{"compound": "Nb-N bond-breaking reaction in wet etching of an oxidized niobium nitride surface (modeled as the cluster NbO(OH)₂-NHNbO(OH)₂) by aqueous HF₂⁻", "system": "3 additional explicit waters, etchant concentration 1 mol/L, via initial coordination of the entering group to the metal", "method": "ωB97M-V/SMD//B3LYP-D4", "remark": "this method missed its lab check; includes the metal's uptake of water; the metal may hold too few waters; forms with a further bridge, which can be much lower, were left out", "Gibbs energy of the reactant complex relative to the separated reactants (25 °C) [kJ/mol]": -49.2, "Gibbs energy of the first transition state relative to the separated reactants (Nb-F forms, 25 °C) [kJ/mol]": -13.8, "Gibbs energy of the first intermediate relative to the separated reactants (with the bond whole and a new group other than water on the metal, 25 °C) [kJ/mol]": -101.0, "Gibbs energy of the second transition state relative to the separated reactants (Nb-F forms, 25 °C) [kJ/mol]": -92.0, "Gibbs energy of the second intermediate relative to the separated reactants (with the bond whole and a new group other than water on the metal, 25 °C) [kJ/mol]": -110.1, "Gibbs energy of the product complex relative to the separated reactants (25 °C) [kJ/mol]": -127.4}
{"compound": "reaction of H₃PO₄ with In(OH)₂(H₂O)–NHIn(OH)₂(H₂O) (model compound for InN) that cleaves the In–N linkage in aqueous solution", "system": "3 additional explicit waters, etchant concentration 1 mol/L, via initial coordination of the entering group to the metal", "method": "LC-ωPBE-D3(BJ)/SMD//B3LYP-D4", "remark": "this method missed its lab check; includes the metal's uptake of water; the metal may hold too few waters; forms with a further bridge, which can be much lower, were left out", "Gibbs energy of the reactant complex relative to the separated reactants (25 °C) [kJ/mol]": -76.4, "Gibbs energy of the first transition state relative to the separated reactants (In-O forms, 25 °C) [kJ/mol]": -43.0, "Gibbs energy of the first intermediate relative to the separated reactants (with the bond whole and a new group other than water on the metal, 25 °C) [kJ/mol]": -92.7, "Gibbs energy of the second transition state relative to the separated reactants (In-O forms, 25 °C) [kJ/mol]": -63.2, "Gibbs energy of the second intermediate relative to the separated reactants (with the bond whole and a new group other than water on the metal, 25 °C) [kJ/mol]": -83.6, "Gibbs energy of the third transition state relative to the separated reactants (In-N breaks and H transfer, 25 °C) [kJ/mol]": -10.6}
{"compound": "Si–Si bond scission by aqueous HF₂⁻ in SiH₂(OH)-Si(SiH₃)(GeH₃)₂ (SiGe cluster model)", "system": "with 3 extra explicit water molecules and 1 M etchant, via an associative route", "method": "ωB97M-V/C-PCM//B3LYP-D4", "remark": "this method missed its lab check", "Gibbs energy of the reactant complex relative to the separated reactants (25 °C) [kJ/mol]": 26.4, "Gibbs energy of the first transition state relative to the separated reactants (Si-F forms and 2 H transfers, 25 °C) [kJ/mol]": 55.9, "Gibbs energy of the first intermediate relative to the separated reactants (adduct, 25 °C) [kJ/mol]": 26.5, "Gibbs energy of the second transition state relative to the separated reactants (Si-Si breaks, 25 °C) [kJ/mol]": 35.0, "Gibbs energy of the second intermediate relative to the separated reactants (with the bond broken and a new group on the center, 25 °C) [kJ/mol]": 14.6, "Gibbs energy of the third transition state relative to the separated reactants (H transfer, 25 °C) [kJ/mol]": 30.9}
{"compound": "HF-mediated hydrolysis of the Si–F bond on halogen-etched silicon in aqueous media (cluster model: SiH₂(SiH₃)–F)", "system": "with 3 extra explicit water molecules and 1 M etchant, via an associative route", "method": "PBE0-D3(BJ)/SMD//B3LYP-D4", "remark": "this method missed its lab check", "Gibbs energy of the reactant complex relative to the separated reactants (25 °C) [kJ/mol]": 28.5, "Gibbs energy of the intermediate relative to the separated reactants (adduct, 25 °C) [kJ/mol]": 33.2, "Gibbs energy of the second transition state relative to the separated reactants (Si-F breaks and 2 H transfers, 25 °C) [kJ/mol]": 59.0, "Gibbs energy of the product complex relative to the separated reactants (25 °C) [kJ/mol]": 34.7}
{"compound": "the aqueous cleavage of the Hf-N bond of Hf(OH)3-NHHf(OH)3 (a cluster model of the oxidised surface of a nitride of Hf) by F⁻", "system": "3 further explicit waters, etchant at 1 mol/L, a path on which the metal first binds the new group", "method": "LC-ωPBE-D3(BJ)/SMD//B3LYP-D4", "remark": "this method missed its lab check; includes the metal's uptake of water; the metal may hold too few waters; forms with a further bridge, which can be much lower, were left out", "Gibbs energy of the reactant complex relative to the separated reactants (25 °C) [kJ/mol]": -131.4, "Gibbs energy of the first transition state relative to the separated reactants (Hf-F forms and H transfer, 25 °C) [kJ/mol]": -126.0, "Gibbs energy of the intermediate relative to the separated reactants (with the bond whole and a new group other than water on the metal, 25 °C) [kJ/mol]": -195.8, "Gibbs energy of the second transition state relative to the separated reactants (Hf-N breaks, 25 °C) [kJ/mol]": -106.0, "Gibbs energy of the product complex relative to the separated reactants (25 °C) [kJ/mol]": -219.9}
{"compound": "the aqueous cleavage of the Ga-Sb bond of Ga(OH)2(H2O)-SbH2 (a cluster model of GaSb) by HBr", "system": "3 further explicit waters, etchant at 1 mol/L, its parts already together, direct path with no adduct", "method": "r²SCAN-D4/SMD//B3LYP-D4", "remark": "this method missed its lab check; includes the metal's uptake of water; the metal may hold too few waters", "Gibbs energy of the reactant complex relative to the separated reactants (25 °C) [kJ/mol]": -31.9, "Gibbs energy of the first transition state relative to the separated reactants (H transfer, 25 °C) [kJ/mol]": 43.6, "Gibbs energy of the intermediate relative to the separated reactants (with the bond whole and no new group other than water on the metal, 25 °C) [kJ/mol]": 31.0, "Gibbs energy of the second transition state relative to the separated reactants (Ga-Br forms and Ga-Sb breaks, 25 °C) [kJ/mol]": 39.3, "Gibbs energy of the product complex relative to the separated reactants (25 °C) [kJ/mol]": -21.6}
{"compound": "the aqueous cleavage of the Sn-O bond of Sn(OH)3-OGa(OH)2(H2O) (a cluster model of an oxide of In, Ga, Zn or Sn, such as IGZO or ITO) by HF2⁻", "system": "3 further explicit waters, etchant at 1 mol/L, a path on which the metal first binds the new group", "method": "PBE0-D3(BJ)/SMD//B3LYP-D4", "remark": "this method missed its lab check; includes the metal's uptake of water; the metal may hold too few waters; forms with a further bridge, which can be much lower, were left out", "Gibbs energy of the reactant complex relative to the separated reactants (25 °C) [kJ/mol]": -53.1, "Gibbs energy of the first transition state relative to the separated reactants (Sn-F forms, 25 °C) [kJ/mol]": -10.8, "Gibbs energy of the intermediate relative to the separated reactants (with the bond whole and a new group other than water on the metal, 25 °C) [kJ/mol]": -77.6, "Gibbs energy of the second transition state relative to the separated reactants (Sn-O breaks, 25 °C) [kJ/mol]": -38.1, "Gibbs energy of the product complex relative to the separated reactants (25 °C) [kJ/mol]": -87.6}
{"compound": "oxidation of the Si–H bond in Si(OH)₃-H by peracetic acid in aqueous solution", "system": "stepwise oxidation mechanism, 3 additional explicit waters, etchant concentration 1 mol/L", "method": "r²SCAN-D4/SMD//B3LYP-D4", "remark": "this method missed its lab check", "Gibbs energy of the reactant complex relative to the separated reactants (25 °C) [kJ/mol]": 4.9, "Gibbs energy of the first intermediate relative to the separated reactants (adduct, 25 °C) [kJ/mol]": 51.1, "Gibbs energy of the second transition state relative to the separated reactants (2 H transfers, 25 °C) [kJ/mol]": 50.0, "Gibbs energy of the second intermediate relative to the separated reactants (adduct, 25 °C) [kJ/mol]": 36.6, "Gibbs energy of the third transition state relative to the separated reactants (H-O forms, Si-H breaks, O-O breaks and 2 H transfers, 25 °C) [kJ/mol]": 45.3, "Gibbs energy of the product complex relative to the separated reactants (25 °C) [kJ/mol]": -438.6}
{"compound": "the aqueous cleavage of the Sn-O bond of Sn(OH)3-OSn(OH)2CH3 (a cluster model of a tin-oxo resist) by water", "system": "3 further explicit waters, in pure water, hydrolysis", "method": "PBE0-D3(BJ)/SMD//B3LYP-D4", "remark": "this method missed its lab check; includes the metal's uptake of water; the metal may hold too few waters; forms with a further bridge, which can be much lower, were left out", "Gibbs energy of the reactant complex relative to the separated reactants (25 °C) [kJ/mol]": -36.5, "Gibbs energy of the transition state relative to the separated reactants (Sn-O breaks, 25 °C) [kJ/mol]": -1.3, "Gibbs energy of the product complex relative to the separated reactants (25 °C) [kJ/mol]": -8.9}
{"compound": "aqueous cleavage of the Si-O bond of SiF2-O in the ring SiF2O(SiH2O)3 (a cluster model of SiO2) by water", "system": "associative pathway in pure water, 3 extra explicit H2O", "method": "PBE0-D3(BJ)/SMD//B3LYP-D4", "remark": "this method missed its lab check", "Gibbs energy of the reactant complex relative to the separated reactants (25 °C) [kJ/mol]": 21.0, "Gibbs energy of the first transition state relative to the separated reactants (Si-O forms, 25 °C) [kJ/mol]": 37.3, "Gibbs energy of the first intermediate relative to the separated reactants (adduct, 25 °C) [kJ/mol]": 21.3, "Gibbs energy of the second transition state relative to the separated reactants (H transfer, 25 °C) [kJ/mol]": 20.3, "Gibbs energy of the second intermediate relative to the separated reactants (adduct, 25 °C) [kJ/mol]": 18.6, "Gibbs energy of the third transition state relative to the separated reactants (Si-O breaks and H transfer, 25 °C) [kJ/mol]": 47.3}
{"compound": "Si–O bond cleavage in Si(OSiH₃)(OH)₂-OSiH₃ (a cluster model of SiO₂) by H₂O₂ in aqueous solution with the reagent's O–O bond left intact", "system": "with 3 extra explicit water molecules and 1 M etchant, via an associative route", "method": "ωB97M-V/C-PCM//B3LYP-D4", "remark": "this method missed its lab check", "Gibbs energy of the reactant complex relative to the separated reactants (25 °C) [kJ/mol]": 19.2, "Gibbs energy of the first transition state relative to the separated reactants (Si-O forms and H transfer, 25 °C) [kJ/mol]": 77.0, "Gibbs energy of the first intermediate relative to the separated reactants (adduct, 25 °C) [kJ/mol]": 75.1, "Gibbs energy of the second transition state relative to the separated reactants (H transfer, 25 °C) [kJ/mol]": 84.8, "Gibbs energy of the second intermediate relative to the separated reactants (adduct, 25 °C) [kJ/mol]": 78.0, "Gibbs energy of the third transition state relative to the separated reactants (Si-O breaks, 25 °C) [kJ/mol]": 81.8}
{"compound": "Sn-O bond breaking by HF(aq) plus H₃O⁺(aq) in SnO₂ modeled as a Sn(OH)₃-OSn(OH)₃ cluster", "system": "microsolvated by 3 additional H2O, c(preassociated etchant) = 1 mol/L, entering ligand first adds to the metal center", "method": "LC-ωPBE-D3(BJ)/SMD//B3LYP-D4", "remark": "this method missed its lab check; includes the metal's uptake of water; the metal may hold too few waters; forms with a further bridge, which can be much lower, were left out", "Gibbs energy of the reactant complex relative to the separated reactants (25 °C) [kJ/mol]": -91.1, "Gibbs energy of the first transition state relative to the separated reactants (Sn-F forms, 25 °C) [kJ/mol]": -68.3, "Gibbs energy of the intermediate relative to the separated reactants (with the bond whole and a new group other than water on the metal, 25 °C) [kJ/mol]": -137.2, "Gibbs energy of the second transition state relative to the separated reactants (Sn-O breaks, 25 °C) [kJ/mol]": -92.0, "Gibbs energy of the product complex relative to the separated reactants (25 °C) [kJ/mol]": -106.3}
{"compound": "hydrolysis of the Si–N bond in the silicon nitride cluster model Si(NHSiH₃)(OH)₂-NHSiH₃ by water in aqueous solution", "system": "associative pathway in pure water, 3 extra explicit H2O", "method": "LC-ωPBE-D3(BJ)/SMD//B3LYP-D4", "remark": "this method missed its lab check", "Gibbs energy of the reactant complex relative to the separated reactants (25 °C) [kJ/mol]": 12.9, "Gibbs energy of the first transition state relative to the separated reactants (Si-O forms and 2 H transfers, 25 °C) [kJ/mol]": 90.6, "Gibbs energy of the first intermediate relative to the separated reactants (adduct, 25 °C) [kJ/mol]": 90.6, "Gibbs energy of the second transition state relative to the separated reactants (H transfer, 25 °C) [kJ/mol]": 91.7, "Gibbs energy of the second intermediate relative to the separated reactants (adduct, 25 °C) [kJ/mol]": 24.5, "Gibbs energy of the product complex relative to the separated reactants (25 °C) [kJ/mol]": -11.1}
{"compound": "the aqueous cleavage of the In-O bond of In(OH)F(H2O)-OIn(OH)2(H2O) (a cluster model of In2O3) by water", "system": "3 further explicit waters, in pure water, hydrolysis", "method": "LC-ωPBE-D3(BJ)/SMD//B3LYP-D4", "remark": "this method missed its lab check; includes the metal's uptake of water; the metal may hold too few waters; forms with a further bridge, which can be much lower, were left out", "Gibbs energy of the reactant complex relative to the separated reactants (25 °C) [kJ/mol]": -45.6, "Gibbs energy of the transition state relative to the separated reactants (In-O breaks, 25 °C) [kJ/mol]": 1.1, "Gibbs energy of the product complex relative to the separated reactants (25 °C) [kJ/mol]": -9.6}
{"compound": "H₃O⁺-mediated Si–O bond hydrolysis in Si(OSiH₃)₂Cl–OSiH₃ (SiO₂ cluster model) in aqueous solution", "system": "with 3 extra explicit water molecules and 1 M etchant, via an associative route", "method": "ωB97M-V/C-PCM//B3LYP-D4", "remark": "this method missed its lab check; probably too high, as the hydronium must stay beside the bond", "Gibbs energy of the reactant complex relative to the separated reactants (25 °C) [kJ/mol]": 50.9, "Gibbs energy of the first transition state relative to the separated reactants (Si-O forms, 25 °C) [kJ/mol]": 86.2, "Gibbs energy of the intermediate relative to the separated reactants (adduct, 25 °C) [kJ/mol]": 87.5, "Gibbs energy of the second transition state relative to the separated reactants (Si-O breaks and 2 H transfers, 25 °C) [kJ/mol]": 119.8, "Gibbs energy of the product complex relative to the separated reactants (25 °C) [kJ/mol]": 69.1}
{"compound": "Si–C bond scission in Si(OSiH₃)₂(OH)-CH₃, a molecular model of low-k organosilicate glass, via acidic hydrolysis with H₃O⁺ in water", "system": "explicit solvation by 3 extra waters, 1 molar etchant, dissociative channel", "method": "r²SCAN-D4/SMD//B3LYP-D4", "remark": "this method missed its lab check; probably too high, as the hydronium must stay beside the bond", "Gibbs energy of the reactant complex relative to the separated reactants (25 °C) [kJ/mol]": 32.7, "Gibbs energy of the first transition state relative to the separated reactants (Si-C breaks and 3 H transfers, 25 °C) [kJ/mol]": 177.8, "Gibbs energy of the first intermediate relative to the separated reactants (with the bond broken and nothing in its place, 25 °C) [kJ/mol]": 169.5, "Gibbs energy of the second intermediate relative to the separated reactants (with the bond whole, 25 °C) [kJ/mol]": 177.2, "Gibbs energy of the product complex relative to the separated reactants (25 °C) [kJ/mol]": -51.2}
{"compound": "aqueous cleavage of the Ti-N bond of Ti(OH)3-NHTi(OH)3 (a cluster model of the oxidised surface of a nitride of Ti) by HO2⁻ (keeping its O-O bond)", "system": "3 additional explicit waters, etchant concentration 1 mol/L, via initial coordination of the entering group to the metal", "method": "ωB97M-V/C-PCM//B3LYP-D4", "remark": "this method missed its lab check; includes the metal's uptake of water; the metal may hold too few waters; forms with a further bridge, which can be much lower, were left out", "Gibbs energy of the reactant complex relative to the separated reactants (25 °C) [kJ/mol]": -75.2, "Gibbs energy of the first transition state relative to the separated reactants (Ti-O forms, 25 °C) [kJ/mol]": -42.5, "Gibbs energy of the first intermediate relative to the separated reactants (with the bond whole and a new group other than water on the metal, 25 °C) [kJ/mol]": -65.8, "Gibbs energy of the second transition state relative to the separated reactants (2 H transfers, 25 °C) [kJ/mol]": -46.7, "Gibbs energy of the second intermediate relative to the separated reactants (with the bond whole and a new group other than water on the metal, 25 °C) [kJ/mol]": -74.2, "Gibbs energy of the third transition state relative to the separated reactants (Ti-N breaks, 25 °C) [kJ/mol]": -84.6}
{"compound": "oxidation of the Si–H bond in SiF₃-H by H₂O₂ in aqueous solution", "system": "stepwise oxidation mechanism, 3 additional explicit waters, etchant concentration 1 mol/L", "method": "DLPNO-CCSD(T)/CBS//B3LYP-D4 plus ωB97M-V/SMD solvation", "remark": "this method missed its lab check", "Gibbs energy of the reactant complex relative to the separated reactants (25 °C) [kJ/mol]": 35.9, "Gibbs energy of the intermediate relative to the separated reactants (adduct, 25 °C) [kJ/mol]": 40.8, "Gibbs energy of the second transition state relative to the separated reactants (H-O forms, Si-H breaks, O-O breaks and H transfer, 25 °C) [kJ/mol]": 79.4, "Gibbs energy of the product complex relative to the separated reactants (25 °C) [kJ/mol]": -430.7}
{"compound": "aqueous cleavage of the Si-O bond of SiF3-OSi(CH3)3 (a cluster model of a silylated oxide or low-k film) by HF", "system": "with 3 extra explicit water molecules and 1 M etchant, via an associative route", "method": "ωB97M-V/C-PCM//B3LYP-D4", "remark": "this method missed its lab check", "Gibbs energy of the reactant complex relative to the separated reactants (25 °C) [kJ/mol]": 37.7, "Gibbs energy of the first transition state relative to the separated reactants (Si-F forms and 2 H transfers, 25 °C) [kJ/mol]": 50.3, "Gibbs energy of the first intermediate relative to the separated reactants (adduct, 25 °C) [kJ/mol]": 32.7, "Gibbs energy of the second transition state relative to the separated reactants (Si-O forms and 2 H transfers, 25 °C) [kJ/mol]": 47.5, "Gibbs energy of the second intermediate relative to the separated reactants (adduct, 25 °C) [kJ/mol]": 13.6, "Gibbs energy of the third transition state relative to the separated reactants (Si-O breaks and H transfer, 25 °C) [kJ/mol]": 62.0}
{"compound": "aqueous cleavage of the Si-O bond of Si(OH)-O at a corner of the prism Si6O9, on the edge between its two triangles, whose other corners bear H (a cluster model of SiO2) by water (helped by H3PO4)", "system": "with 3 extra explicit water molecules and 1 M etchant, via an associative route", "method": "ωB97M-V/C-PCM//B3LYP-D4", "remark": "this method missed its lab check", "Gibbs energy of the reactant complex relative to the separated reactants (25 °C) [kJ/mol]": 19.5, "Gibbs energy of the first transition state relative to the separated reactants (Si-O forms, 25 °C) [kJ/mol]": 62.7, "Gibbs energy of the first intermediate relative to the separated reactants (adduct, 25 °C) [kJ/mol]": 47.0, "Gibbs energy of the second transition state relative to the separated reactants (2 H transfers, 25 °C) [kJ/mol]": 83.0, "Gibbs energy of the second intermediate relative to the separated reactants (adduct, 25 °C) [kJ/mol]": 81.3, "Gibbs energy of the third transition state relative to the separated reactants (Si-O breaks and 3 H transfers, 25 °C) [kJ/mol]": 108.6}
{"compound": "reaction in which H₂O₂ in water oxidizes the germanium–silicon bond of the SiGe model cluster Ge(GeH₃)(SiH₃)(OH)-SiH₃", "system": "stepwise oxidation mechanism, 3 additional explicit waters, etchant concentration 1 mol/L", "method": "LC-ωPBE-D3(BJ)/SMD//B3LYP-D4", "remark": "this method missed its lab check", "Gibbs energy of the reactant complex relative to the separated reactants (25 °C) [kJ/mol]": 18.5, "Gibbs energy of the first transition state relative to the separated reactants (Si-O forms and 2 H transfers, 25 °C) [kJ/mol]": 89.8, "Gibbs energy of the first intermediate relative to the separated reactants (with the bond whole, 25 °C) [kJ/mol]": 68.3, "Gibbs energy of the second intermediate relative to the separated reactants (with the bond broken and nothing in its place, 25 °C) [kJ/mol]": 73.4, "Gibbs energy of the third transition state relative to the separated reactants (Ge-O forms and O-O breaks, 25 °C) [kJ/mol]": 115.6, "Gibbs energy of the product complex relative to the separated reactants (25 °C) [kJ/mol]": -420.3}
{"compound": "aqueous cleavage of the Si-O bond of Si(OH)3-OAl(OH)3⁻ (a cluster model of a silicate of Al) by HF2⁻", "system": "with 3 extra explicit water molecules and 1 M etchant, via an associative route", "method": "LC-ωPBE-D3(BJ)/SMD//B3LYP-D4", "remark": "this method missed its lab check; continuum solvation is poor at so high a charge; includes the metal's uptake of water; the metal may hold too few waters; forms with a further bridge, which can be much lower, were left out", "Gibbs energy of the reactant complex relative to the separated reactants (25 °C) [kJ/mol]": 4.9, "Gibbs energy of the first transition state relative to the separated reactants (Si-F forms, 25 °C) [kJ/mol]": 60.7, "Gibbs energy of the first intermediate relative to the separated reactants (adduct, 25 °C) [kJ/mol]": 57.7, "Gibbs energy of the second transition state relative to the separated reactants (2 H transfers, 25 °C) [kJ/mol]": 61.3, "Gibbs energy of the second intermediate relative to the separated reactants (adduct, 25 °C) [kJ/mol]": 43.0, "Gibbs energy of the third transition state relative to the separated reactants (Si-O breaks, 25 °C) [kJ/mol]": 49.5}
{"compound": "aqueous cleavage of the Si-Si bond of SiH3-SiH3 (a cluster model of silicon) by HF2⁻ with NH4⁺", "system": "3 more waters included explicitly, 1 mol dm⁻³ etchant with its components already associated, proceeds associatively", "method": "DLPNO-CCSD(T)/CBS//B3LYP-D4 plus ωB97M-V/SMD solvation", "remark": "this method missed its lab check", "Gibbs energy of the reactant complex relative to the separated reactants (25 °C) [kJ/mol]": 28.1, "Gibbs energy of the first transition state relative to the separated reactants (Si-F forms, 25 °C) [kJ/mol]": 92.6, "Gibbs energy of the intermediate relative to the separated reactants (adduct, 25 °C) [kJ/mol]": 77.1, "Gibbs energy of the second transition state relative to the separated reactants (Si-Si breaks and H transfer, 25 °C) [kJ/mol]": 109.3, "Gibbs energy of the product complex relative to the separated reactants (25 °C) [kJ/mol]": -72.0}
{"compound": "aqueous cleavage of the Si-O bond of Si(OSi(OH)3)2(OH)-OSi(OH)3 (a cluster model of SiO2) by acid hydrolysis with H3O⁺", "system": "with 3 extra explicit water molecules and 1 M etchant, via an associative route", "method": "r²SCAN-D4/SMD//B3LYP-D4", "remark": "this method missed its lab check; probably too high, as the hydronium must stay beside the bond", "Gibbs energy of the reactant complex relative to the separated reactants (25 °C) [kJ/mol]": 19.9, "Gibbs energy of the first transition state relative to the separated reactants (Si-O forms, 25 °C) [kJ/mol]": 91.4, "Gibbs energy of the first intermediate relative to the separated reactants (adduct, 25 °C) [kJ/mol]": 88.1, "Gibbs energy of the second intermediate relative to the separated reactants (adduct, 25 °C) [kJ/mol]": 88.5, "Gibbs energy of the third transition state relative to the separated reactants (Si-O breaks and H transfer, 25 °C) [kJ/mol]": 89.3, "Gibbs energy of the product complex relative to the separated reactants (25 °C) [kJ/mol]": 41.7}